First-principles data

LaAgSb in P6_3/mmc, #194, silicon-on-antimony substitution (Si_Sb), 1 in 12 | optB88-vdW | computed E_gap (HOMO-LUMO) 0.000 eV